Computed values

Task: estimate the PET-OMat-S (machine-learned potential) result for Al₃Ag₃Co₂ in Cm.
Answer: volume 14.6 Å³ per atom

Task: estimate the HSE06 hybrid DFT result for ZnSi₂O₅ in Cmcm.
Answer: calculated band gap 5.57 eV

Task: estimate the HSE06 hybrid DFT result for the PdWNb₆ (100) surface in I4/mmm (11.4-Å-thick slab).
Answer: work function 4.34 eV

Q: What does PET-OMat-S (machine-learned potential) give for Fe₂CrMn₅Mo₄ in C2/m?
A: The bulk modulus is 232 GPa.